Relaxed structures from a DFT study of the aqueous cleavage of the Si-N bond of Si(CH3)2(NH2)-NHSiH3 (a cluster model of SiCN) by OH⁻ with N(CH3)4⁺; 3 further explicit waters, its parts already together

They can include metastable forms and fragments. Learned potentials proposed many of the starting structures.

The reactants' complex (6 C, 31 H, 3 N, 4 O and 2 Si atoms, singlet), relaxed in B3LYP-D4 in a continuum of water:
46
pbc="F F F"
C -0.25 3.277 -0.851
Si -0.929 2.071 0.403
C -2.467 2.746 1.213
N 0.176 1.72 1.71
N -1.226 0.581 -0.433
Si -1.448 0.312 -2.119
O -4.512 -0.217 0.012
C 4.016 -1.647 -0.148
N 2.626 -1.191 -0.474
C 2.649 0.261 -0.846
C 1.739 -1.386 0.72
C 2.095 -1.993 -1.623
O -0.923 -0.588 3.04
O -2.666 -1.594 1.269
O -1.275 -3.304 -0.142
H -0.963 3.459 -1.673
H 0.692 2.912 -1.29
H -0.046 4.247 -0.367
H -3.23 2.982 0.453
H -2.897 2.009 1.91
H -2.253 3.669 1.778
H 1.116 1.421 1.451
H 0.256 2.44 2.429
H -1.604 -0.168 0.155
H -0.244 0.727 -2.887
H -2.597 1.059 -2.707
H -1.681 -1.135 -2.344
H -4.153 0.678 -0.074
H 3.979 -2.709 0.123
H 4.647 -1.5 -1.033
H 4.39 -1.05 0.692
H 1.627 0.575 -1.08
H 3.035 0.832 0.006
H 3.299 0.387 -1.719
H 0.736 -1.03 0.465
H 1.719 -2.453 0.969
H 2.147 -0.804 1.554
H 2.746 -1.835 -2.491
H 1.077 -1.654 -1.844
H 2.088 -3.051 -1.336
H -1.574 -0.954 2.369
H -0.532 0.207 2.602
H -3.195 -2.161 1.848
H -3.787 -0.738 0.497
H -0.593 -2.783 -0.588
H -1.81 -2.625 0.396

The products' complex (6 C, 31 H, 3 N, 4 O and 2 Si atoms, singlet), relaxed in B3LYP-D4 in a continuum of water:
46
pbc="F F F"
C 2.338 -1.126 -2.248
Si 2.154 -0.376 -0.534
C 1.691 -1.742 0.664
N 3.719 0.209 0.054
N 0.352 1.704 2.158
Si -0.621 0.853 3.301
O 2.16 3.263 -0.245
C -1.819 -1.329 -1.735
N -2.693 -0.865 -0.608
C -2.302 -1.579 0.65
C -4.125 -1.164 -0.928
C -2.521 0.613 -0.417
O 3.214 1.578 2.472
O 1.116 0.859 -0.55
O -0.016 1.606 -2.779
H 2.696 -0.375 -2.973
H 3.06 -1.962 -2.244
H 1.374 -1.515 -2.616
H 2.501 -2.489 0.741
H 0.783 -2.269 0.331
H 1.5 -1.343 1.673
H 4.418 -0.519 0.216
H 4.158 0.925 -0.528
H 0.184 2.708 2.074
H -0.443 1.483 4.635
H -0.159 -0.555 3.35
H -2.084 0.837 3.016
H 2.647 3.199 0.591
H -2.118 -0.8 -2.647
H -1.954 -2.41 -1.856
H -0.779 -1.096 -1.486
H -2.432 -2.657 0.494
H -2.946 -1.229 1.465
H -1.253 -1.352 0.867
H -4.234 -2.247 -1.062
H -4.747 -0.818 -0.094
H -4.394 -0.636 -1.85
H -1.468 0.812 -0.189
H -3.162 0.932 0.412
H -2.811 1.118 -1.345
H 3.422 1.08 1.633
H 2.228 1.635 2.468
H 0.491 1.311 1.21
H 1.768 2.342 -0.36
H 0.435 1.296 -1.925
H 0.672 2.09 -3.257

An intermediate (6 C, 31 H, 3 N, 4 O and 2 Si atoms, singlet), relaxed in B3LYP-D4 in a continuum of water:
46
pbc="F F F"
C 0.093 2.185 -1.037
Si -1.146 1.52 0.246
C -2.493 0.872 -1.007
N -2.293 2.663 1.008
N -0.854 -0.066 0.981
Si -1.808 -1.487 0.985
O 0.143 2.134 1.654
C 2.934 -0.774 -1.569
N 1.958 -1.906 -1.687
C 0.648 -1.386 -2.197
C 2.495 -2.931 -2.639
C 1.757 -2.53 -0.339
O -0.87 1.626 4.084
O 2.461 0.882 1.781
O -3.542 1.321 3.048
H 0.24 3.271 -0.9
H -0.232 2.02 -2.077
H 1.08 1.714 -0.912
H -3.387 0.433 -0.527
H -2.852 1.708 -1.635
H -2.084 0.113 -1.696
H -1.908 3.456 1.521
H -3.041 2.998 0.401
H -0.126 -0.081 1.692
H -1.158 -2.476 1.889
H -1.953 -2.13 -0.347
H -3.2 -1.288 1.493
H 0.348 3.073 1.544
H 3.071 -0.328 -2.561
H 3.884 -1.173 -1.193
H 2.527 -0.036 -0.87
H -0.043 -2.231 -2.301
H 0.818 -0.906 -3.167
H 0.255 -0.666 -1.472
H 1.773 -3.753 -2.707
H 2.63 -2.458 -3.619
H 3.454 -3.296 -2.254
H 1.376 -1.761 0.343
H 1.033 -3.347 -0.437
H 2.721 -2.913 0.015
H -1.811 1.457 3.876
H -0.473 1.834 3.188
H 2.789 1.062 2.673
H 1.582 1.373 1.728
H -3.117 1.794 2.26
H -3.679 0.412 2.741
